According to G₀W₀@r2SCAN, Mg1 Te4 Zn3 (I-42m, tetragonal) has a lifetime of electrons 15 eV above the conduction bottom by G0W0 of 0.55 fs.
At the G₀W₀@r2SCAN level, 2H-CdI2 (P-3m1, trigonal) shows a lifetime of electrons 15 eV above the conduction bottom by G0W0 of 0.74 fs.